Simulation summary

1. chalcopyrite In0.5Al0.5As (No. 122): DFT-HSE06 computed bandgap 1.57 eV
2. Hf6BC5 (No. 12): DFT-r2SCAN computed bandgap 0.00 eV
3. NaLiSrMgF6 (P21): DFT-r2SCAN computed bandgap 8.05 eV
4. Cu2SnSe2Br2 (No. 166): DFT-r2SCAN computed bandgap 0.28 eV